Computed values

formula; symmetry; system; method; surface energy σ [J/m^2]
BaSrMg2Bi4; I4mm; (100) surface plane, slab thickness = 11.6 Å; PBEsol; 0.7